Simulation summary

Crystal & Space group & Case & Method & net magnetization [μ_B/atom] \\
\hline
BaCrS2 & P4/nmm & +1.5% biaxial strain in the (001) plane & DFT-HSE06 & 1.00 \\
MgLa2CrO6 & R-3 & +1.6% biaxial strain in the (0001) plane & WC & 0.20 \\